DFT results

O diffusing along a symmetric Σ5 (310)[001] tilt boundary in BCC molybdenum was studied in r2SCAN (remark: this method missed its lab check), where its sum of migration energy along [001] and any defect formation energy equals 0.87 eV and its sum of migration energy along [13̄0] and any defect formation energy equals 0.97 eV. An O atom (bonded to 2 Ga and 1 Zn at 1.83 to 2.02 Å) in InGaZnO₄ (amorphous, low density, 4.75 g/cm³) (pristine, quenched model 3) was studied in r2SCAN (remark: such values missed their lab check; a learned potential made the glass), where its oxygen-17 quadrupolar coupling C_Q equals 5.86 MHz and its η (EFG) equals 0.38. Within B3LYP-D4/C-PCM with no outer waters, the neutral complex [Al(C₂O₄)(OH)(H₂O)₃] in water (octahedral, singlet, ligand bound by 2 carboxyl O; ligand, in any protonation state: oxalate) is found to have an internuclear distance between the most positively charged H and the O bonded to it of 0.972 Å, a zero-point vibrational energy of 304.9 kJ/mol and a CN of Al of 6. Within HSE06 on r2SCAN+rVV10 geometries, the polar o-phase of ZrO₂ (Pca2₁) ((111) layer, +1% biaxial strain, lowest polarization-inversion path found with no constraint on the path, 32 formula units) (remark: the saddle is unconfirmed) is found to have a computed E_gap (at the transition state) of 5.63 eV.